Computed values

Formula, Space group, Case, Method, Remark, Result
abstraction reaction Al(CH3)3 + OH → Al(CH2)(CH3)2 + H2O in the gas phase, -, -, transition-state theory with Eckart tunneling on PW6B95-D3(BJ)//ωB97X-D3(BJ), "in ωB97M-V at 300 °C it's limited by collisions, so only an upper bound; overstated, as the saddle lies below the reactants; the pair may be trapped as a complex", "log10 k at 100 °C (high-pressure limit, k in cm³ molecule⁻¹ s⁻¹) -9.2; log10 k at 200 °C (high-pressure limit, k in cm³ molecule⁻¹ s⁻¹) -9.2; log10 k at 300 °C (high-pressure limit, k in cm³ molecule⁻¹ s⁻¹) -9.1; log10 k at 400 °C (high-pressure limit, k in cm³ molecule⁻¹ s⁻¹) -9.1"
the gas-phase reaction Ti(NEtMe)(OMe)3 → Ti(NHMe)(OMe)3 + C2H4, -, -, transition-state theory on ωB97M(2)//PBE0-D3(BJ), not checked against measurements, lg(k∞/s⁻¹) at T = 200 °C -17.7; lg(k∞/s⁻¹) at T = 300 °C -12.3; lg(k∞/s⁻¹) at T = 400 °C -8.4
"clean Si(001)-2×1, with one P atom just under the site", -, "reaction PH3(g) → PH2* + H* (dissociative adsorption) at the two atoms of one dimer (bare Si and bare Si), 2.36 nm² cell", HSE06-D3(BJ)//r2SCAN+rVV10, r2SCAN+rVV10 missed its lab check on barriers; its electronic state is in doubt, energy of the transition state above the separated reactants -0.71 eV; reverse barrier 1.83 eV
subsurface B_i beneath Co/Si-terminated CoSi(100), -, "1.3 B atoms/nm², lowest-energy site within 2.15 Å below the surface", r2SCAN+rVV10 on rescaled rev-vdW-DF2 geometries, "the same calculation in rev-vdW-DF2 missed its lab check on pure metals; the slab may have a lower magnetic state; the clean slab may be magnetic; a host atom moved far off its site; metastable, as a structure with a displaced host atom lies lower", B absorption energy E_abs referenced to gas-phase BH3 − 3/2 H2 (negative values are exothermic) 0.68 eV
a free-standing (011) film of 8 cation layers cut from monoclinic (P21/c) Hf0.5Zr0.5O2, -, "Hf and Zr in alternate planes, 1×2 cell, bare", PBEsol on r2SCAN+rVV10 geometries, not checked against measurements, surface energy per unit area (mean of both faces) 1.56 J/m2; ΔE vs. bulk monoclinic (P21/c) 457.1 meV per cation; absolute value of the vacuum-level discontinuity across the film 0.00 eV
TiAlN2, I41/amd, "H trapped at a vacancy of Ti, H next to 1 N, one Al atom moved from its own site to a site of Ti, including the vacancy's formation, H taken from H2 gas, removed Ti referred to the pure element", r²SCAN, not checked against measurements, energy of solution ΔE_sol (ZPE not included) 2.65 eV; dissolution energy including zero-point vibrational energy 2.81 eV
wurtzite Al0.75Sc0.25N with titanium substituted on 18.8% of cation sites and a compensating cation-vacancy concentration of 6.25% of cation sites, -, "fully relaxed Al24Sc12Ti9N48 supercell, one special quasi-random structure", r²SCAN, not checked against measurements, a-axis lattice constant 3.325 Å; cell length c 4.754 Å
layer of Ti adatoms on the (0001) surface of Ti5Si3 with mixed Si-Ti termination, -, cell cross-section 1.44 nm^2, RPBE//rev-vdW-DF2, not checked against measurements; lies above a mixture of thinner and denser layers in rev-vdW-DF2; its magnetic state may differ from rev-vdW-DF2's; the program warned about an electronic state, "E_f per adsorbate at 12.5 nm⁻² (average, referenced to bulk Ti) 0.09 eV"
amorphous oxide with a metal composition of In:Ga:Zn = 1:3:2, -, "O atom (bonded to 2 In and 1 Ga; 3.66 Å from the defect) at interstitial H (charge -1; as a hydroxyl; nearest metals Ga at 2.4 Å, Zn at 2.5 Å, In at 3.1 Å, Ga at 3.4 Å and Zn at 3.7 Å)", HSE06 on r2SCAN geometries, "such values missed their lab check; a learned potential made the glass; it may ionize in a larger cell; metals trap two of the electrons, and in HSE06 such forms are almost never as stable as charge +1", ¹⁷O quadrupolar coupling constant C_Q 4.38 MHz
bixbyite In2O3, Ia-3, "Si_{In}-O_{i}, charge 0, spin 1/2, on the In site with 6 O at a mean 2.19 Å, about C1 symmetry, nucleus: O with 1 Si at 1.62 Å and 1 In at 2.47 Å, part of the defect, 2.09 Å from the atom with the most spin", r2SCAN on HSE06 geometries, this charge is never the stable one; in a test radical the isotropic part was over 25% off the all-electron value, isotropic hyperfine interaction with the oxygen-17 nucleus -140 MHz; ¹⁷O anisotropic hfi parameter (A∥ − a)/2 -48.3 MHz
tetragonal (P42/nmc) Hf0.5Zr0.5O2 with Sc on 6.25% of the cation sites and compensating vacancies on 1.56% of the O sites, -, "clamped to the polar phase's (111) plane at +2% biaxial strain, in its own lowest orientation, one quasi-random Hf15Zr15Sc2O63 cell", HSE06 on r2SCAN+rVV10 geometries, "not checked against measurements; the tetragonal cell is distorted, and is tetragonal only on average", "highest occupied electronic level measured from that of the polar Pca2_1 film, with energies lined up at the anions -0.11 eV; conduction-band offset relative to the polar Pca21 film (anion-aligned) 0.46 eV"
aqueous cleavage of the Si-O bond of Si(CH(CH3)2)(OH)2-OSiH3 (a cluster model of a low-k film or a silane's monolayer) by water (helped by H3PO4), -, "3 additional explicit water molecules, 1 M etchant, associative mechanism", B3LYP-D4/C-PCM, this method missed its lab check, ΔG(lower → upper point) at T = 25 °C using the barrier-determining pair from ωB97M-V 100.3 kJ mol⁻¹
perovskite SrSnO3, -, "(111) film at -2% biaxial strain, space group P21/c", r2SCAN+rVV10, not checked against measurements, normalized projection of the VBM onto O atoms 0.94; proportion of the conduction band edge derived from oxygen states 0.48; proportion of the conduction band edge derived from tin states 0.47; proportion of the conduction band edge derived from strontium states 0.05
quartz (SiO2), P3_221, "As_{Si}-B_{Si}, charge -1, spin 1/2, about C1 symmetry, nucleus: O with 1 B at 1.46 Å and 1 Si at 1.60 Å, 3.9 Å from the atom with the most spin", PBEsol on HSE06 geometries, this charge is never the stable one, isotropic hyperfine interaction with the oxygen-17 nucleus -4.38 MHz; ¹⁷O anisotropic hfi parameter (A∥ − a)/2 -6.16 MHz; electric quadrupole interaction constant eQV_zz/h of O-17 -5.38 MHz; local spin population from Voronoi analysis 0.036 electrons
a-InGaZnO4 at a low density of 5.53 g/cm³, -, "In atom (bonded to 5 O at 2.05 to 2.16 Å), melt-quench model no. 6, without defects", LAK on r2SCAN geometries, "such values missed their lab check, which had only other elements; a learned potential made the glass; the sign means little, as η is near 1", ¹¹⁵In quadrupole coupling C_Q (eQV_zz/h) 119 MHz
reaction CHC* → C2* + H* on Si-terminated ZrSi2(021) (axes c < a < b), -, -, RPBE//rev-vdW-DF2, -, activation barrier relative to the adsorbed reactant 1.32 eV
gas-phase silylation Pt(CH3)2(cod) + SiH4 → Pt(SiH3)(CH3)(cod) + CH4, -, "cod: 1,5-cyclooctadiene", PW6B95-D3(BJ)//ωB97X-D3(BJ), not checked against measurements, ΔH_rxn at 298 K -100.0 kJ mol⁻¹
hydroxylated monoclinic ZrO2(-111) with 4.5 bridging OH nm⁻², -, "reaction Hf(MeCp)2Me(OMe) → Hf(MeCp)2(OMe)* + Me* (Hf(MeCp)2Me(OMe) = methoxo(methyl)bis(methylcyclopentadienyl)hafnium), simulation cell cross-section 1.33 nm²", r2SCAN+rVV10, -, "Hf-O distance of the bond formed in the reaction, in the product geometry 2.03 Å; C-Zr distance of the bond formed in the reaction, in the product geometry 2.37 Å"
reaction Co(CO)3(NO)(g) + 9/2 SiH2I2(g) → CoSi2(s) + 5/2 SiI2(g) + 3 CO(g) + NH3(g) + H2O(g) + 4 HI(g), -, -, rev-vdW-DF2, "this method missed its lab check, putting depositions too far uphill", electronic reaction energy ΔE_r 3.64 eV; Gibbs free energy change at 200 °C for gaseous reactants and products each at 1 bar -0.23 eV; Gibbs free energy change at 300 °C for gaseous reactants and products each at 1 bar -1.03 eV; Gibbs free energy change at 400 °C for gaseous reactants and products each at 1 bar -1.82 eV
2H-MoS2 (P63/mmc) with As on 1% of the S sites (3.7×10²⁰ cm⁻³), -, "bulk layered crystal, periodic array of neutral dopants, at the undoped r2SCAN+rVV10 lattice, no spin-orbit coupling", LAK on r2SCAN+rVV10 geometries, the same calculation in HSE06 missed its lab check, "hole optical mass from rigid-band filling of the pure host to the same carrier concentration 0.780 m_0; unscreened plasma frequency ħω_p (rigid-band model of the undoped host, same hole density) 0.808 eV"
boron-doped 4H-SiC (P6_3mc) containing 1.0×10²¹ cm⁻³ of substitutional B_Si (2.08% of that sublattice), -, "uncharged dopants in a regular array, each on a hexagonal site next to 4 carbon atoms, r2SCAN lattice as before doping, 3m symmetry at the dopant, SOC ignored", r²SCAN, "not checked against measurements; another form is close in energy, and other methods may prefer it", number of free holes per dopant atom 1
an isolated pair of neutral Si and Tc atoms, -, "lowest electronic state found, classical scattering by the repulsive part of the potential, by centre-of-mass energy", scalar-relativistic PBE0, not checked against measurements, elastic momentum-transfer cross section Q_m at 100 eV 3.67 Å²; elastic momentum-transfer cross section Q_m at 300 eV 2.24 Å²; elastic momentum-transfer cross section Q_m at 1000 eV 1.11 Å²; elastic momentum-transfer cross section Q_m at 3000 eV 0.531 Å²
In in place of one Rh atom 3.7 Å below the Rh(100) surface, -, -, BEEF-vdW on rescaled rev-vdW-DF2 geometries, the same calculation in rev-vdW-DF2 missed its lab check on pure metals, "energy change on replacing one rhodium atom with indium drawn from gaseous InH3 less 3/2 H2, the removed atom going to solid rhodium -2.25 eV"
Ir, Fm-3m, "isolated 1.36 nm thick (110) slab, 10-layer slab", r²SCAN, not checked against measurements, energy per atom relative to the bulk crystal at 0 K 0.409 eV per atom; excess energy normalized by the nominal surface area at 0 K 3.12 J/m2
intermediate in the aqueous oxidation of the Si-Sn bond of SiH2(OH)-SnH3 (a cluster model of SiGeSn) by peracetic acid, -, "3 further explicit waters, etchant at 1 mol/L, multistep oxidation; at this point: adduct", B3LYP-D4/C-PCM, -, Si–Sn(leaving group) distance 2.622 Å
O vacancy in amorphous In–Zn–O with a cation ratio In:Zn of 1:2, -, "sample #6 (156 atoms), Fermi level at the CBM, relative to ½O2", HSE06 (relaxed in HSE06), a learned potential made the glass; not checked against measurements; the highest saddle's energy is only estimated, "E_f + E_m (lowest formation energy, long-range migration barrier), q = +2 3.47 eV"
gas-phase dissociative ionization e⁻ + SiCl(OMe) → SiCl + OCH3⁺ (rearranged) + 2 e⁻, -, -, r2SCAN-D4//ωB97X-D3(BJ), not checked against measurements, thermochemical reaction threshold ΔE(0 K) 11.99 eV
diamond cubic Si, -, "Y_{i}, lowest formation energy configuration for each q", HSE, -, "ε(+3/+2) − E_VBM at ΔV/V = -1.5% (hydrostatic) 0.233 eV; ε(+3/+2) − E_VBM at ΔV/V = +1.5% (hydrostatic) 0.276 eV; E_v-referenced +3/+2 charge-state transition energy at -2% biaxial strain in the (001) plane, most favourable orientation 0.082 eV; E_v-referenced +3/+2 charge-state transition energy at +2% biaxial strain in the (001) plane, most favourable orientation 0.061 eV; CTL (+3/+2) from the valence band edge at -1% strain, [110] uniaxial loading, most favourable orientation 0.165 eV; CTL (+3/+2) from the valence band edge at +1% strain, [110] uniaxial loading, most favourable orientation 0.215 eV"
"thermal ALD of RhSi on Si-terminated MnP-type RhSi(011) (axes b < a < c) from [RhCl(PF3)2]2, then SiH2Cl2", -, "doses: 10 Pa for 2 s then 100 Pa for 10 s, with 5 s purges", a mean-field microkinetic model on RPBE//rev-vdW-DF2 (worse than guessing on published processes), "this model missed its lab check; growth from the precursor alone may be false; some by-products' volatility is assumed; saturation is unsure, as dense layers rebuild the surface; self-limited growth; the amount may depend on the film's assumed reach", net Rh growth per cycle at 400 °C 5.0 atoms/nm²; net Si growth per cycle at 400 °C 4.6 atoms/nm²
o-HfO2, Pca2_1, "C_{O}, charge +3, spin 1/2, on the O site with 4 Hf at a mean 2.18 Å, about C1 symmetry, nucleus: O with 1 C at 1.39 Å and 3 Hf at 2.18 to 2.32 Å, 1.39 Å from the atom with the most spin", r2SCAN on HSE06 geometries, the electron may be partly the host's own; in a test radical the isotropic part was over 25% off the all-electron value, isotropic hyperfine interaction with the oxygen-17 nucleus -20.5 MHz; ¹⁷O anisotropic hfi parameter (A∥ − a)/2 -13.9 MHz
atomic Al adsorbed on Al/Co-terminated CoAl(110), -, -, RPBE//rev-vdW-DF2, the same calculation in rev-vdW-DF2 missed its lab check, formation energy with respect to Al(s) -0.34 eV
amorphous oxide with a metal composition of In:Ga:Zn = 4:2:3, -, "In atom (bonded to 5 O; 3.93 Å from the defect) at an O vacancy holding one H (charge -1; as H on metal; the missing O was bonded to 2 In and 2 Zn; nearest metals Zn at 1.8 Å, Zn at 1.9 Å, In at 2.1 Å, In at 2.5 Å and Zn at 3.6 Å)", r²SCAN, "not checked against measurements; a learned potential made the glass; it may ionize in a larger cell; metals trap two of the electrons, and in HSE06 such forms are almost never as stable as charge +1; without the cell's charged background, about 0.2 eV higher per unit of positive charge; with the core hole its sign may differ", "ΔE_B(In 1s, initial state) with respect to the pristine-film In average 0.07 eV; initial-state indium 1s core-electron binding energy minus that of the same atom without the defect 0.12 eV"